Calculated properties

[LDA] Ta₃Au₂ (space group I4/mmm), neutral point defect V_{Au}, Ta-rich case, periodic cell with 25 atoms (remark: doubtful: it includes the strain energy of another functional's geometry): formation energy E_f = 1.9 eV
[r²SCAN+D3(BJ)] 4H(a)-TaSe₂, point defect Sr_{Ta} (site 3 of 3), 1 in every 16 substituted: density of states within about 0.4 eV of the Fermi energy = 0.586 states/eV per atom
[r²SCAN] RuCo₂Ni (space group P6̄m2), (112̄0) surface, slab thickness = 6.4 Å: total magnetic moment per atom = 1.4 μB per atom
[PBEsol+DMFT] L12 CoPt₃: largest screened d-shell local moment in the paramagnetic phase = 1.675 μ_B, maximum instantaneous local moment of a d shell = 1.952 μ_B
[HSE06] Sr₂InAuN₂ (space group P4mm): computed bandgap energy = 0.0 eV
[BEEF-vdW] CoCuSn₆ (space group R3̄), (101̄0) surface, slab thickness = 8.8 Å (remark: doubtful: it includes the strain energy of another functional's geometry): surface energy per unit area = 0.6 J m⁻²
[GGA-PBEsol] In₃Se₄, 2D sheet: density of states within about 0.4 eV of the Fermi energy = 0.179 states/eV per atom
[HSE06] BaMg₂Bi₂ (space group I4/mmm), (101) surface, slab thickness = 8.8 Å: computed bandgap energy = 1.2 eV